DFT results

Ni3Ag3Al2 [Pmm2] was studied in DFT (r2SCAN), where its length of lattice vector a equals 4.309 angstrom, its lattice parameter b equals 5.459 angstrom, its unit-cell parameter c equals 4.679 angstrom, its ρ equals 8.352 g/cc, its average nearest-neighbor distance equals 2.611 angstrom and its Ni–neighbour distance averaged over the 12 closest atoms equals 2.684 angstrom.